Calculated properties

At the DFT-r2SCAN level, Na2MnH2O (P21/c) shows a net magnetic moment μ of 0.0 Bohr magnetons per atom.
According to r2SCAN+rVV10, Na3W2Br9 (Cm, #8) has a mass per unit volume of 4.95 g/cm³, a formation energy with respect to competing phases of 63 meV atom⁻¹ and a cohesive energy of 3.42 eV/atom.
At the DFT-PBE level, YIrPtAl2 (I4mm, #107) shows a mass per unit volume of 9.55 g/cm³, a cohesive energy of 5.79 eV/atom and a total density of states (TDOS) at E_F of 0.45 per eV per atom.
According to r2SCAN+rVV10, Hg3ScBr6 (C2/m, #12) has a formation energy per atom of -1.1 eV/atom.